DFT results

- cubic RhAl (rhodium aluminide) in Pm3̄m, No. 221, random substitution of rhodium by aluminum, c = 11.8/100 per lattice site, or 24% relative to Rh sites only: DFT (PBEsol) (remark: a cell changed shape, which a film might not allow) rms displacement u_rms of atoms from their lattice sites 0.18 Å, largest principal strain against the perfect crystal at equal volume (in any cell, uncertain by up to 2 points) 4.4 %
- cubic Mo (molybdenum) in Im3̄m, No. 229, randomly located nitrogen interstitial defects (N_i), 3.0 defects per 100 lattice sites: DFT (PBEsol) rms displacement u_rms of atoms from their lattice sites 0.11 Å, largest principal strain against the perfect crystal at equal volume (in any cell, uncertain by up to 2 points) 0.6 %, average number of molybdenum atoms coordinating an interstitial 6
- trigonal Ta₂N (ditantalum nitride) in P3̄m1, No. 164, random substitution of tantalum by tungsten, c = 12.1/100 per lattice site, or 18% relative to Ta sites only: DFT (PBEsol) (remark: a cell changed shape, which a film might not allow) rms displacement u_rms of atoms from their lattice sites 0.15 Å, largest principal strain against the perfect crystal at equal volume (in any cell, uncertain by up to 2 points) 14.0 %
- tetragonal Al₃Nb (niobium trialuminide) in I4/mmm, No. 139, anti-site disordering, D0₂₂ structure, long-range order parameter S = 0.75, with 1 for perfect order and 0 for a random alloy: DFT (PBEsol) rms displacement u_rms of atoms from their lattice sites 0.08 Å, largest principal strain against the perfect crystal at equal volume (in any cell, uncertain by up to 2 points) 2.6 %
- hexagonal Ru (ruthenium) in P6₃/mmc, No. 194, randomly located nitrogen interstitial defects (N_i), 12.0 defects per 100 lattice sites: DFT (PBEsol) rms displacement u_rms of atoms from their lattice sites 0.14 Å, largest principal strain against the perfect crystal at equal volume (in any cell, uncertain by up to 2 points) 1.4 %, average number of ruthenium atoms coordinating an interstitial 6
- RuSi in Pm-3m, randomly placed interstitial O atoms, 2.8 per 100 lattice sites: DFT (PBEsol) rms displacement u_rms of atoms from their lattice sites 0.14 Å, largest principal strain against the perfect crystal at equal volume (in any cell, uncertain by up to 2 points) 1.1 %, average number of silicon atoms coordinating an interstitial 2, average number of ruthenium atoms coordinating an interstitial 2
- hexagonal TaN (tantalum nitride) in P6̄m2, No. 187, random substitution of nitrogen by chlorine, c = 11.8/100 per lattice site, or 24% relative to N sites only: DFT (PBEsol) (remark: the lattice partly rebuilt itself on relaxing; a cell changed shape, which a film might not allow; not fully relaxed) rms displacement u_rms of atoms from their lattice sites 0.31 Å, largest principal strain against the perfect crystal at equal volume (in any cell, uncertain by up to 2 points) 7.5 %
- orthorhombic NiSi (nickel monosilicide) in Pnma, No. 62, random substitution of silicon by carbon, c = 3.1/100 per lattice site, or 6% relative to Si sites only: DFT (PBEsol) rms displacement u_rms of atoms from their lattice sites 0.13 Å, largest principal strain against the perfect crystal at equal volume (in any cell, uncertain by up to 2 points) 1.0 %